Be2GeSiP4 (space group I-4), neutral Be vacancy, site 2a at 0 0 0, Be-rich
functional: r²SCAN
energy of formation: 3.8 eV

barium borophosphate (space group P3121), neutral vacant O site, 6c site (0.14, 0.57, 0.3), under O-rich conditions
functional: r²SCAN
energy of formation: 4.7 eV

Cs3In2Cl9 (space group R-3c), neutral vacant In site, indium-rich environment
functional: r²SCAN+rVV10
energy of formation: 6.8 eV

Fe2V4O13 (space group P21/c), neutral V vacancy, site 4e at 0.25 0.22 0.67, V-rich
functional: r²SCAN+U
energy of formation: 10.5 eV

CrB-type YGe, neutral vacant Ge site, germanium-rich environment
functional: r²SCAN
energy of formation: 2.5 eV

Sr6YMn(BO3)6 (space group P-1), neutral vacant O site, Wyckoff 2i, x = 0.43, y = 0.23, z = 0.5, oxygen-rich growth
functional: r²SCAN+U
energy of formation: 3.7 eV

Nb5B6 (space group Cmmm), neutral vacant Nb site, 2a site (0, 0, 0), Nb-rich conditions
functional: r²SCAN
energy of formation: 3.4 eV

SrNb8O14 (space group Pbam), neutral vacant Sr site, strontium-rich environment
functional: r²SCAN
energy of formation: 5.2 eV

ThMoB4 (space group Cmmm), neutral vacant Mo site, molybdenum-rich environment
functional: r²SCAN
energy of formation: 2.3 eV

SrS (space group Pm-3m), neutral Sr vacancy, Sr-rich
functional: r²SCAN
energy of formation: 4.5 eV

Pb3Pa2Se8 (space group C2/m), neutral vacant Se site, Wyckoff 4i, x = 0.36, y = 0, z = 0.27, selenium-rich growth
functional: r²SCAN+rVV10
energy of formation: 2.2 eV

alpha-SrCr2O4, neutral vacant Sr site, 2a site (0.25, 0.25, 0.14), Sr-rich conditions
functional: r²SCAN+U
energy of formation: 6.7 eV

Ba3WN4 (space group Pbca), neutral vacant W site, tungsten-rich environment
functional: r²SCAN
energy of formation: 6.8 eV

ScTi2N2 (space group Immm), neutral N vacancy, N-rich
functional: r²SCAN
energy of formation: 4.6 eV

Li2Pd (space group P6/mmm), neutral vacant Pd site, palladium-rich environment
functional: r²SCAN
remark: Another defect let the crystal relax to a form that is 4 meV per atom lower, so the crystal may be unstable, though in a metal so small a gain may come from the sampling of k-points
energy of formation: 1.8 eV

YAl3O6 (space group C2/c), neutral vacant Al site, Wyckoff position 8f (0.21, 0.1, 0.78), in the Al-rich limit
functional: r²SCAN
energy of formation: 12.0 eV